Calculations on CHCCHCHCC adsorbed on Si-terminated PtSi(011) (axes b < a < c) with RPBE//rev-vdW-DF2 (remark: the same calculation in rev-vdW-DF2 missed its lab check) yield an energy of formation from CH$_{4}$(g) and H$_{2}$(g) of 9.70 eV. Calculations on SiH2I adsorbed on Si-terminated TiSi(210) (axes b < c < a) with optB88-vdW//rev-vdW-DF2 (remark: the same calculation in rev-vdW-DF2 missed its lab check; some starts fell apart, so it may be short-lived) yield an E$_{form}$ (ref. SiH$_{4}$(g), HI(g), H$_{2}$(g)) of -2.11 eV. With HSE06, we obtain for substitutional F at the O site in a-InGaZnO with In:Ga:Zn = 5:1:6 (E$_{F}$ = E$_{CBM}$, chemical potentials from ½F$_{2}$ and ½O$_{2}$, O site with bonds of 1.90 Å to Ga, 1.97 and 2.12 Å to Zn and 2.11 Å to In before substitution) (remark: a learned potential made the glass; not checked against measurements; one site in one model) a charged-state formation energy (q = +1) of -1.30 eV. With RPBE//rev-vdW-DF2, we obtain for CH$_{3}$O* on Si-terminated t-MoSi$_{2}$(112) (remark: the same calculation in rev-vdW-DF2 missed its lab check) an E$_{form}$ (ref. CH$_{4}$(g), H$_{2}$O(g), H$_{2}$(g)) of 0.21 eV. Calculations on CHCHCHCCH adsorbed on Al-terminated θ-CuAl2(001) with RPBE//rev-vdW-DF2 (remark: the same calculation in rev-vdW-DF2 missed its lab check) yield an energy of formation from CH$_{4}$(g) and H$_{2}$(g) of 6.70 eV. With optB88-vdW//rev-vdW-DF2, we obtain for CNH* on Si-terminated TiSi$_{2}$(021) (C49 phase, cell with a < c < b) (remark: the same calculation in rev-vdW-DF2 missed its lab check) an E$_{form}$ (ref. CH$_{4}$(g), NH$_{3}$(g), H$_{2}$(g)) of 1.66 eV. Calculations on CH$_{3}$O* on Co/Si-terminated CoSi$_{2}$(110) with optB88-vdW//rev-vdW-DF2 (remark: the same calculation in rev-vdW-DF2 missed its lab check) yield an E$_{form}$ (ref. CH$_{4}$(g), H$_{2}$O(g), H$_{2}$(g)) of -0.27 eV. With rev-vdW-DF2, we obtain for Sc(cyclo[CCHCHCHCH])Cp adsorbed on Sc/Si-terminated ScSi(010) (axes c < a < b) (remark: this method missed its lab check; the program warned about an electronic state) a formation energy (reference species: Sc(s), CH$_{4}$(g), H$_{2}$(g)) of 7.73 eV. Calculations on CHCO on Ru(10$\bar{1}$1) with r2SCAN+rVV10//rev-vdW-DF2 (remark: the same calculation in rev-vdW-DF2 missed its lab check) yield an E$_{form}$ (ref. CH$_{4}$(g), H$_{2}$O(g), H$_{2}$(g)) of 1.87 eV. With HSE06, we obtain for interstitial H in amorphous In-Ga-Zn oxide (In:Ga:Zn = 1:3:2) (mean over 5 sites with 1 In + 1 Ga around the hydroxyl's O, Fermi level at the conduction band minimum, against ½H2) (remark: a learned potential made the glass; not checked against measurements) a charged-state formation energy (q = +1) of -0.40 eV. With r2SCAN+rVV10//rev-vdW-DF2, we obtain for Al(CH3)2BrCl adsorbed on Al/Sc-terminated Al3Sc(111) (remark: the same calculation in rev-vdW-DF2 missed its lab check) a formation energy relative to Al(s), HBr(g), CH$_{4}$(g), HCl(g) and H$_{2}$(g) of -2.75 eV. With HSE06 (relaxed in HSE06), we obtain for chlorine interstitial (Cl_i) in amorphous InGaZnO$_{4}$ (site where the -1 charge state is a chloride anion, Cl coordinated to one Zn at 2.42 Å and two In at 2.95 and 2.96 Å, E$_{F}$ at the conduction band edge, with respect to 1/2 Cl$_{2}$) (remark: a learned potential made the glass; not checked against measurements; one site in one model) a charged-state formation energy (q = -1) of -0.22 eV. With RPBE//rev-vdW-DF2, we obtain for CH$_{2}$CH on CsCl-type RuSi(110) terminated by both Ru and Si (remark: the same calculation in rev-vdW-DF2 missed its lab check) an energy of formation from CH$_{4}$(g) and H$_{2}$(g) of 2.80 eV. Calculations on Mo(CH$_{2}$CHCHCH$_{2}$)$_{2}$ on Mo(110) with RPBE//rev-vdW-DF2 (remark: the same calculation in rev-vdW-DF2 missed its lab check) yield a formation energy (reference species: Mo(s), CH$_{4}$(g), H$_{2}$(g)) of 8.32 eV. With DD-PBE0, we obtain for the N-for-O substitution in amorphous In-Zn oxide with 1 In to every 3 Zn (former O site (originally 3 × Zn at 1.97/1.99/2.06 Å, 1 × In at 2.22 Å), E$_{F}$ at CB edge, vs. 1/2 N$_{2}$ and 1/2 O$_{2}$) (remark: a learned potential made the glass; not checked against measurements, and a related check on crystals missed; a single hole may be bound too weakly; one site in one model) a charged-state formation energy (q = 0) of 4.77 eV. With r2SCAN+rVV10//rev-vdW-DF2, we obtain for AlH(CH3)2Cl adsorbed on Al-terminated γ-TiAl(110) (remark: the same calculation in rev-vdW-DF2 missed its lab check; a bond is so stretched that an adsorbate may be little more than its pieces; some starts fell apart, so it may be short-lived; the slab's lower magnetic state isn't used) a reaction energy to form it from solid aluminum and gaseous CH$_{4}$, HCl and H$_{2}$ of -1.44 eV.